Simulation summary

Crystal, Space group, Case, Functional, Result
NiTa2NbN4, Pnnm, "double counting: fixed, bands: r2scan, kelvin: 600", "r2SCAN+DMFT at 600 K with a fixed double counting, paramagnetic", paramagnet's gap by DMFT 0.0 eV
Y8CrCo15, "R-3m, No. 166", "double counting: fixed, bands: pbesol, kelvin: 600", "PBEsol+DMFT at 600 K with a fixed double counting, paramagnetic", paramagnet's gap by DMFT 0.0 eV; lasting local moment by DMFT 2.94 μB; instantaneous local moment by DMFT 3.37 μB
Nb2V4InSn, "Amm2, No. 38", -, "PBEsol+DMFT at 600 K with a fixed double counting, paramagnetic", "paramagnet's gap by DMFT 0.0 eV; mass enhancement by DMFT 1.54; electronic heat capacity coefficient γ by DMFT, per formula unit 36.3 mJ/(mol K²); largest instantaneous local moment along one axis by DMFT 2.02 μB; paramagnet's largest lasting local moment along one axis by DMFT 0.54 μB"
NiPd11Tl4H3, "P4/mmm, No. 123", "double counting: fixed, bands: r2scan, kelvin: 600", "r2SCAN+DMFT at 600 K with a fixed double counting, paramagnetic", paramagnet's gap by DMFT 0.0 eV; paramagnet's largest lasting local moment along one axis by DMFT 0.60 μB; largest instantaneous local moment along one axis by DMFT 1.01 μB
Ba2Co5P4, C2/m, -, "r2SCAN+DMFT at 600 K with a fixed double counting, paramagnetic", "paramagnet's gap by DMFT 0.0 eV; mass enhancement by DMFT 1.31; electronic heat capacity coefficient γ by DMFT, per formula unit 17.3 mJ/(mol K²); instantaneous local moment by DMFT 1.36 μB; lasting local moment by DMFT 0.17 μB"
Mn2Co5Sn, "Amm2, No. 38", "double counting: fixed, kelvin: 600", "r2SCAN+DMFT at 600 K with a fixed double counting, paramagnetic", paramagnet's gap by DMFT 0.0 eV; paramagnet's largest lasting local moment along one axis by DMFT 3.40 μB; largest instantaneous local moment along one axis by DMFT 3.61 μB
Sc2WMn6, "I41/amd, No. 141", "double counting: fixed, bands: r2scan, kelvin: 600", "r2SCAN+DMFT at 600 K with a fixed double counting, paramagnetic", paramagnet's gap by DMFT 0.0 eV; largest instantaneous local moment along one axis by DMFT 2.42 μB
ScMnSi, "Pnma, No. 62", "double counting: fixed, kelvin: 600", "r2SCAN+DMFT at 600 K with a fixed double counting, paramagnetic", paramagnet's gap by DMFT 0.0 eV; largest instantaneous local moment along one axis by DMFT 2.78 μB
LaCoSi, "P4/nmm, No. 129", "double counting: fixed, bands: r2scan, kelvin: 600", "r2SCAN+DMFT at 600 K with a fixed double counting, paramagnetic", paramagnet's gap by DMFT 0.0 eV; largest instantaneous local moment along one axis by DMFT 1.38 μB
Cr3Ru4Zn, "Im-3m, No. 229", "double counting: fixed, bands: pbesol, kelvin: 600", "PBEsol+DMFT at 600 K with a fixed double counting, paramagnetic", "paramagnet's gap by DMFT 0.0 eV; mass enhancement by DMFT 2.22; electronic heat capacity coefficient γ by DMFT, per formula unit 74.1 mJ/(mol K²); paramagnet's largest lasting local moment along one axis by DMFT 1.43 μB; largest instantaneous local moment along one axis by DMFT 2.46 μB"
VCoRuSi, "P4/nmm, No. 129", "double counting: fixed, bands: pbesol, kelvin: 600", "PBEsol+DMFT at 600 K with a fixed double counting, paramagnetic", "paramagnet's gap by DMFT 0.0 eV; mass enhancement by DMFT 1.77; electronic heat capacity coefficient γ by DMFT, per formula unit 24.0 mJ/(mol K²); paramagnet's largest lasting local moment along one axis by DMFT 0.60 μB; largest instantaneous local moment along one axis by DMFT 1.84 μB"
Lu2MoFe3, "R-3m, No. 166", "double counting: fixed, bands: r2scan, kelvin: 600", "r2SCAN+DMFT at 600 K with a fixed double counting, paramagnetic", paramagnet's gap by DMFT 0.0 eV; paramagnet's largest lasting local moment along one axis by DMFT 0.80 μB; largest instantaneous local moment along one axis by DMFT 1.96 μB
TiTaMn6, Pmm2, "double counting: fixed, bands: r2scan, kelvin: 600", "r2SCAN+DMFT at 600 K with a fixed double counting, paramagnetic", paramagnet's gap by DMFT 0.0 eV; lasting local moment by DMFT 2.48 μB; instantaneous local moment by DMFT 3 μB
LiV2MoRh4Sb4, "P-42m, No. 111", "double counting: fixed, bands: pbesol, kelvin: 600", "PBEsol+DMFT at 600 K with a fixed double counting, paramagnetic", "paramagnet's gap by DMFT 0.0 eV; mass enhancement by DMFT 1.47; electronic heat capacity coefficient γ by DMFT, per formula unit 26.1 mJ/(mol K²); paramagnet's largest lasting local moment along one axis by DMFT 0.61 μB; largest instantaneous local moment along one axis by DMFT 2.02 μB"
MgZrFe2Co2, "Imm2, No. 44", "double counting: fixed, bands: r2scan, kelvin: 600", "r2SCAN+DMFT at 600 K with a fixed double counting, paramagnetic", paramagnet's gap by DMFT 0.0 eV; paramagnet's largest lasting local moment along one axis by DMFT 1.25 μB; largest instantaneous local moment along one axis by DMFT 2.09 μB
L21 Mn2VSi, -, "double counting: fixed, bands: r2scan, kelvin: 600", "r2SCAN+DMFT at 600 K with a fixed double counting, paramagnetic", "paramagnet's gap by DMFT 0.0 eV; mass enhancement by DMFT 1.38; electronic heat capacity coefficient γ by DMFT, per formula unit 9.6 mJ/(mol K²); lasting local moment by DMFT 0.28 μB; instantaneous local moment by DMFT 1.82 μB"